{"formula": "3C-SiC:V (F-43m, [V] = 1.5×10²¹ cm⁻³, 3.12% of C sites)", "case": "periodic array of neutral dopants, at the undoped r2SCAN lattice, site symmetry 3m, no spin-orbit coupling", "xc": "r2SCAN", "remark": "not checked against measurements; its carriers are neither clearly free nor bound; the valence band edge is ill-defined", "calculated mean energy of the lowest majority-spin V d level in the gap (above the valence band edge) [eV]": 0.36, "calculated bottom of the lowest majority-spin V d level in the gap (above the valence band edge) [eV]": 0.18, "calculated top of the lowest majority-spin V d level in the gap (above the valence band edge) [eV]": 0.51, "filling of the lowest majority-spin V d level in the gap [%]": 100, "share on V of the lowest majority-spin V d level in the gap [%]": 46}